When a MoSi<sub>2</sub>N<sub>4</sub>/GeS heterobilayer is calculated with r2SCAN+rVV10 with HSE06 band edges, the CBO (MoSi<sub>2</sub>N<sub>4</sub> − GeS) is -0.500 eV.
When PtSe2 on InSe is calculated with r2SCAN+rVV10 with HSE06 band edges, the CBO (PtSe<sub>2</sub> − InSe) is -0.042 eV.
We ran r2SCAN+rVV10 with HSE06 band edges on a WTeS/HgI<sub>2</sub> heterobilayer and found that its CBO (WTeS − HgI<sub>2</sub>) is -0.519 eV.
When a MoTeSe/SnS<sub>2</sub> heterobilayer is calculated with r2SCAN+rVV10 with HSE06 band edges, the CBO (MoTeSe − SnS<sub>2</sub>) is 0.728 eV.
When a GeS/HfS<sub>2</sub> heterobilayer is calculated with r2SCAN+rVV10 with HSE06 band edges, the CBO (GeS − HfS<sub>2</sub>) is 1.599 eV.
When antimonene on HfS2 is calculated with r2SCAN+rVV10 with HSE06 band edges (remark: unreliable, as it has next to no gap), the CBO (antimonene − HfS<sub>2</sub>) is 1.281 eV.
When a WTeS/MoSeTe heterobilayer is calculated with r2SCAN+rVV10 with HSE06 band edges, the CBO (WTeS − MoSeTe) is -0.893 eV.
We ran r2SCAN+rVV10 with HSE06 band edges on WSeS on Sb2Te3 and found that its CBO (WSeS − Sb<sub>2</sub>Te<sub>3</sub>) is 0.485 eV.